{"formula": "half-Heusler SnPdHf", "sg": "F-43m, no. 216", "case": "element: Hf", "xc": "r²SCAN, initial state alone", "site-averaged Hf 4f7/2 BE (initial-state approximation) [eV]": 15.02, "span of 4f7/2 core-level energies over all hafnium sites without final-state effects [eV]": 0.00}